First-principles data

| Compound | Space group | Method | Valence-band spin splitting [meV] | Spin-splitting parameter α of the valence band [eV Å] | CB spin splitting [meV] | Coefficient α of the linear-in-k spin splitting in the conduction band [eV Å] |
|---|---|---|---|---|---|---|
| C32H28F6N8O4Zn | P-1 | r2SCAN+SOC | 0.00 | 0.00 | 0.00 | 0.00 |